Calculated properties

Within r2SCAN+rVV10, the (100) surface of KNaGa2Ti4O12 (space group C2/c) is found to have an ionization energy (IE) calculated with a semilocal XC functional of 4.62 eV and an electron affinity (semilocal DFT) of 1.02 eV.